Calculated properties

Q: What does RPBE on r2SCAN+rVV10 geometries give for one vanadium atom on an unsupported 1T-ZrS₂ monolayer with two sulfur vacancies, one on each side, at the closest possible distance (remark: not checked against measurements; the empty opening is metastable; assumes that the spin changes freely)?
A: The trans-sheet penetration energy barrier measured from the as-landed position is 1.47 eV.

Task: estimate the rev-vdW-DF2 result for the band of the Si-O stretch of OH bonded to Si (the 2nd highest in wavenumber of 3 such; 2 modes per cell) at the reacting site before the step O-H* + O-SiMe2(NMe2)* → (O)2SiMe2* + HNMe2 (earlier: SiMe2(NMe2)2 binds at O-H and loses NMe2 as HNMe2) on amorphous SiO2 with 4.1 OH per nm² (1.5 nm² cell) (remark: not checked against measurements; one small patch, and a learned potential made the glass).
Answer: IR band intensity per simulation cell (electric field along the surface normal) 120 km/mol

Task: estimate the r2SCAN meta-GGA result for a Ga atom (neighbours O at 1.84, 1.85, 1.87 and 1.91 Å; nearest metal Ga at 3.09 Å; 3.48 Å from the defect) at an O vacancy with one H 4.3 Å away (charge 0; as H on metal; the missing O was bonded to 3 Ga; the metals nearest to the vacant site are Ga at 1.7 Å, Zn at 2.0 Å, In at 2.1 Å, Ga at 3.1 Å and Zn at 3.4 Å) in amorphous In-Ga-Zn oxide (In:Ga:Zn = 1:4:1) (remark: not checked against measurements; a learned potential made the glass; this method's Ga and In couplings were 30 to 70% too small in two measured radicals; the isotropic part lacks core polarization; this form is never the stable one in HSE06).
Answer: isotropic hyperfine parameter for ⁶⁹Ga 33.7 MHz, principal value of A(⁶⁹Ga) with the smallest magnitude 31.4 MHz, ⁶⁹Ga hyperfine tensor eigenvalue of second-largest magnitude 31.9 MHz and principal ⁶⁹Ga HFCC (largest in magnitude) 37.8 MHz

Q: What does r2SCAN meta-GGA give for a Ga atom (with a share of the trapped electrons; neighbours O at 1.86, 1.92 and 1.96 Å; nearest metal Ga at 2.48 Å; 1.73 Å from the defect) at an O vacancy (charge 0; the missing O was bonded to 3 Ga; nearest metals Ga at 1.4 Å, Ga at 1.7 Å, Ga at 2.4 Å, Zn at 3.4 Å and Zn at 3.7 Å) in amorphous Ga-Zn mixed oxide with a molar Ga-to-Zn ratio of 1:2 (remark: such values missed their lab check; a learned potential made the glass; includes a lasting rearrangement of the glass; the sign means little, as η is near 1)?
A: The ⁷¹Ga NMR quadrupolar coupling parameter C_Q is 22.5 MHz and the EFG tensor asymmetry is 0.92.

Q: What does HSE06 on r2SCAN geometries give for an O atom (bonded to 2 In and 2 Zn; 2.70 Å from the defect) at interstitial H (charge -1; as H on metal; nearest metals In at 1.8 Å, In at 1.9 Å, Zn at 2.7 Å, Zn at 3.4 Å and In at 3.4 Å) in amorphous In-Ga-Zn-O (In:Ga:Zn = 5:1:3) (remark: such values missed their lab check; a learned potential made the glass; usually not the lowest form at this charge; includes a lasting rearrangement of the glass)?
A: The ¹⁷O quadrupole coupling C_Q (eQV_zz/h) is 2.93 MHz.

Task: estimate the DFT (PBEsol) result for wurtzite AlN with Zn on 16.7% of the cation sites and Si on 16.7% of the cation sites ((0001) film at +1% biaxial strain, one quasi-random Al32Zn8Si8N48 cell, uniform polarization reversal through the layered hexagonal structure) (remark: the same calculation in r2SCAN+rVV10 missed its lab check; real films switch at far lower fields).
Answer: intrinsic coercive field from the maximum slope of the switching path, forward 35.0 MV/cm and homogeneous-switching coercive field from the path's steepest slope, backward 35.0 MV/cm

Task: estimate the r2SCAN meta-GGA result for a vacancy of O next to a vacancy of O in HfZrO4 in Pc (on the O site with 2 Hf + 1 Zr neighbours at a mean 2.11 Å and the O site with 2 Hf + 2 Zr neighbours at a mean 2.19 Å, net spin 1 μB at charge -1 and 0 μB at charge -2, in a metastable form at charge -1) (remark: one charge is never the lowest (negative U); this method missed its lab check).
Answer: (−2/−1) thermodynamic transition level above the valence band edge 4.05 eV and (−2/−1) thermodynamic transition level below the conduction band edge 0.41 eV

Task: estimate the RPBE//rev-vdW-DF2 result for CH₃OH(a) → CH₃O(a) + H(a) on Ti₅Si₃(0001)-Si/Ti (remark: the program warned about an electronic state; the saddle is mainly another motion than the bond's breaking).
Answer: activation barrier relative to the adsorbed reactant 0.36 eV and ETS relative to the gas-phase reactant -0.16 eV

Q: What does r2SCAN+rVV10//rev-vdW-DF2 give for the reaction Pt(CH3)3(Cp)* + H* → Pt(CH3)3* + CpH* on Si-terminated PtSi(011) (axes b < a < c) precovered with 2.5 H per nm² (surface cell area 1.58 nm²) (remark: the same calculation in rev-vdW-DF2 missed its lab check on clean surfaces' barriers; the path may rise further; only an estimate, as no saddle converged)?
A: The E_act vs. separately adsorbed reactants is 1.30 eV.

Task: estimate the r2SCAN meta-GGA result for W on Al sites at the (211) twin boundary in θ-CuAl₂ (Al-site substitution at the loosest site, GB area per solute 0.74 nm²) (remark: not checked against measurements).
Answer: energy change on moving the solute from a substitutional site in bulk CuAl₂ to the segregation site -0.13 eV

Task: estimate the r2SCAN meta-GGA result for a Be interstitial in gallium phosphide GaP (in the lowest-lying minimum on its diffusion path) (remark: not checked against measurements).
Answer: relaxation volume in charge state +2 with the Fermi level at the valence band maximum 9.7 Å³ and V_rel (q = +2, EF = CBM) 3.6 Å³

Q: What does HISS + one-dimensional multiphonon theory with HSE06 coupling give for an In atom occupying a Zn lattice site complexed with a H interstitial in zinc oxide ZnO (spin magnetic moments of 1 and 0 μB in charge states +1 and 0, respectively, metastable in charge state +1) (remark: one charge is never the lowest (negative U); the pair isn't bound at some charges; other routes probably dominate; depends on where the coupling is taken; such values missed their lab check badly, and real capture can be far faster)?
A: The hole capture cross-section σp at 300 K via direct multiphonon emission, defect charge q = 0 before capture is 9.6e-19 cm².

Q: What does HSE06 hybrid DFT give for an Y atom occupying an Al lattice site in rhombohedral AlLaO₃ in R3̄c, #167?
A: The shortest Y–O bond length, q = +1 is 2.10 angstrom, the off-center displacement of Y (charge state +1) is 0.05 angstrom, the shortest Y–O bond length, q = 0 is 2.11 angstrom and the off-center displacement of Y (charge state 0) is 0.00 angstrom.

Task: estimate the PW6B95-D3(BJ)//ωB97X-D3(BJ) result for the precursor complex in the gas-phase ligand metathesis of IrH₃F₃ with AlH₃ giving IrH₄F₂ and AlH₂F (on the quartet potential energy surface) (remark: not checked against measurements; a species has a lower, rearranged form; strong spin-orbit coupling is left out; a species is a high-lying quartet, not what would really form).
Answer: enthalpy relative to the separated reactants at 298 K -275.9 kJ mol⁻¹

Task: estimate the r2SCAN on HSE06 geometries result for an Os atom occupying a Zr lattice site in monoclinic O₂Zr (charge +1, spin 3/2, about C1 symmetry, nucleus: O with 1 Os at 1.90 Å and 2 Zr at 2.12 to 2.23 Å, 1.9 Å from the atom with the most spin).
Answer: e²qQ/h for ¹⁷O -4.01 MHz and integrated spin magnetization in the atom's Voronoi volume 0.198 electrons

Q: What does HSE06 hybrid DFT give for an O vacancy with added 2 F near the interface of orthorhombic Hf0.5Zr0.5O2(100) on amorphous Al2O3 (0.0 Å into the amorphous Al2O3 from interface 1) (remark: one site in one model)?
A: The net magnetic moment (spin only) in charge state 0 is 0.00 μ_B.

Task: estimate the rev-vdW-DF2 result for Al(N(CH₃)₂)3* + CuCl* → Al(N(CH₃)₂)3Cl* + Cu* on Al/Cu-terminated η2-CuAl(001), axes b < c < a (remark: this method missed its lab check).
Answer: E_act vs. separately adsorbed reactants 1.03 eV

Task: estimate the optB88-vdW on rev-vdW-DF2 geometries result for an ordered monolayer of the phosphonic acid C4H11O3P (R-PO(OH)2 → RPO3H* + ½ H2, R = butyl) on bare Nb(110) (3.72 molecules per nm², 2 per cell) (remark: not checked against measurements).
Answer: energy of reaction per attached molecule starting from the unfunctionalised substrate and the gas (negative if downhill) -3.60 eV

Q: What does r2SCAN meta-GGA give for Sc diffusing by the vacancy mechanism in ruthenium silicide RuSi in Pm3̄m, #221 (replacing ruthenium, with a ruthenium-site vacancy as its partner) (remark: not checked against measurements; may not be converged with the cell's size)?
A: The solute–vacancy binding energy (positive = attractive) is 0.43 eV.

Task: estimate the HSE06 hybrid DFT result for interstitial H in amorphous In2O3 (in cells of 150 atoms) (Fermi level at the conduction band minimum, against ½H2) (remark: a learned potential made the glass; the activation energy is too high, to judge by measurements on In-Ga-Zn oxides).
Answer: σ over samples of min E_f + Em (long-range), charge +1 0.07 eV

Q: What does r2SCAN meta-GGA give for a Zn atom (bonded to 4 O; 2.86 Å from the defect) at an O vacancy (charge +2; the missing O was bonded to 3 In; nearest metals In at 2.3 Å, In at 2.7 Å, In at 2.8 Å, Zn at 2.9 Å and Zn at 3.0 Å) in amorphous In-Zn oxide (In:Zn = 2:1) (remark: not checked against measurements; a learned potential made the glass; includes a lasting rearrangement of the glass; without the cell's charged background, about 0.2 eV higher per unit of positive charge; with the core hole its sign may differ)?
A: The initial-state ΔBE(Zn 1s) vs. the Zn mean in the defect-free film is 0.09 eV and the initial-state ΔBE(Zn 1s) vs. the same atom without the defect is 0.56 eV.

Task: estimate the harmonic transition-state theory on r2SCAN+rVV10//rev-vdW-DF2 result for the reaction Co(acac)2* → Co(CH3C(O)CHC(CH2)O)(acac)* + H* on Co/Si-terminated CoSi(100) precovered with 5.1 CH3 per nm² (1.56 nm² cell, acac: acetylacetonate) (remark: the same calculation in rev-vdW-DF2 missed its lab check on clean surfaces' barriers; the energy of spin polarization is rev-vdW-DF2's; the slab's lower magnetic state isn't used; may be too fast, as any rise to the separated fragments isn't counted; may be off by tenths of an eV, from the treatment of spin; may be bound too weakly, as this method favours another spin).
Answer: base-10 logarithm of the forward reaction rate constant in s⁻¹ at 200 °C 2.4, base-10 logarithm of the forward reaction rate constant in s⁻¹ at 300 °C 3.8 and base-10 logarithm of the forward reaction rate constant in s⁻¹ at 400 °C 4.7

Q: What does rev-vdW-DF2 give for the band of the rock of CH3 bonded to C (mixed with the symmetric N-C stretch of CH bonded to two C and N; the 4th highest in wavenumber of 5 such; one mode per cell) at the reacting site after the step SiH3(NiPr2) → SiH3* + NiPr2* on clean Ru(0001) (cell area 1.0 nm²) (remark: such values missed their lab check in r2SCAN+rVV10; the product may have lower forms)?
A: The harmonic wavenumber is 645 cm^-1.

Task: estimate the r2SCAN with semicore states result for an In atom (bonded to 5 O at 2.04 to 2.14 Å) in amorphous In-Ga-Zn-O (In:Ga:Zn = 2:3:1) (no defects, quench #4) (remark: such values missed their lab check, which had only other elements; a learned potential made the glass).
Answer: C_Q(¹¹⁵In) 194 MHz

Q: What does PBEsol on HSE06 geometries give for a Sc atom occupying an Al lattice site complexed with an Y atom occupying an Al lattice site in aluminum nitride AlN (charge -1, spin 1/2, about C1 symmetry, nucleus: Al with 4 N at 1.85 to 1.90 Å, 5.4 Å from the atom with the most spin) (remark: rough, as it's sensitive to the k-mesh; the isotropic part lacks core polarization)?
A: The ²⁷Al Fermi contact coupling A_iso is 23.2 MHz and the axial part b of the aluminum-27 hyperfine interaction (A∥ = A_iso + 2b) is 0.46 MHz.

Q: What does DFT (PBEsol) give for the band of the antisymmetric Hf-Cl stretch of Cl bonded to Hf (one mode per cell) at the reacting site after the step HfCl4 → HfCl3* + Cl* on InAs(110), clean surface (cell area 1.6 nm²) (remark: the product may have lower forms)?
A: The average bond length for the stretching mode is 2.324 angstrom.

Task: estimate the non-spin-polarized r2SCAN+rVV10//rev-vdW-DF2 in VASP result for the reaction AlH(EtCp)* → Al(EtCp)* + H* on NiAl(100) (remark: the same calculation in rev-vdW-DF2 missed its lab check; these minima needn't be the lowest).
Answer: Ea,fwd (from the adjacent pre-TS minimum) 0.693 eV and activation energy for the back reaction from the local minimum just after the saddle point 0.454 eV

Task: estimate the LAK on r2SCAN geometries result for an In atom (bonded to 6 O at 2.11 to 2.32 Å) in amorphous In-Ga-Zn-O (In:Ga:Zn = 4:1:1) (no defects, quench #7) (remark: such values missed their lab check, which had only other elements; a learned potential made the glass).
Answer: C_Q(¹¹⁵In) 137 MHz

Task: estimate the HSE06 hybrid DFT result for defect complex of an oxygen vacancy and an added chlorine atom near the a-HfO₂/a-SiO₂ heterointerface (2.7 Å from interface 1 on the amorphous HfO₂ side) (remark: one site in one model; this method missed its lab check).
Answer: 177Hf isotropic hyperfine interaction at the main spin-bearing atom, charge state -2 120.2 MHz

Q: What does r2SCAN-D4/SMD//B3LYP-D4 give for the wet-etch step in which H₂PO₄⁻(aq) cleaves the Zn-O bond of Zn(OH)(H₂O)₂-OZn(OH)(H₂O)₂ (a cluster standing in for IGZO, ITO or another oxide of In, Ga, Zn or Sn) (microsolvated by 3 extra waters, 1 mol/L etchant, metal binds the entering ligand first) (remark: this method missed its lab check; the metal has fewer neighbors than in many solids, so may react far more easily than its film; the metal may hold too few waters; ωB97M-V's barriers on metals are below measured ones; forms with a further bridge, which can be much lower, were left out)?
A: The Gibbs free energy of activation ΔG‡ at 25 °C for the greatest climb from the reactants or any previously reached minimum is 18.5 kJ mol⁻¹ and the common logarithm of the transition-state theory (TST) rate per bond per second in 1 molar etchant at 25 °C is 9.6.

Task: estimate the harmonic transition-state theory on r2SCAN+rVV10//rev-vdW-DF2 result for the reaction Ir(EtCp)(CO)2* + O* → Ir(EtCp)(CO)* + CO2* on Ir(111) precovered with 7.4 O per nm² (surface cell area 1.61 nm²) (remark: the same calculation in rev-vdW-DF2 missed its lab check on clean surfaces' barriers; may be too fast, as any rise to the separated fragments isn't counted).
Answer: log10(kf/s⁻¹) at 200 °C, per site at unit coverages -7.1, log10(kf/s⁻¹) at 300 °C, per site at unit coverages -3.6 and log10(kf/s⁻¹) at 400 °C, per site at unit coverages -1.1

Task: estimate the result of a mean-field microkinetic model on RPBE//rev-vdW-DF2 (worse than guessing on published processes) for thermal atomic layer deposition of copper on Cu(111) from Cu(hfac)(cod) and SiH₄, dosed in that order (doses: 10 Pa for 2 s then 100 Pa for 10 s, with 5 s purges, cod: 1,5-cyclooctadiene, hfac: hexafluoroacetylacetonate) (remark: this model missed its lab check; the precursor already loosens a ligand as it lands; the model has no sink for the precursor's carbon, so any that stays limits growth; no growth of Cu, with solid Cu15Si4 favoured; that may be false, as this functional puts deposition too far uphill).
Answer: net growth per cycle of copper at a deposition temperature of 100 °C 0.00 atoms/nm²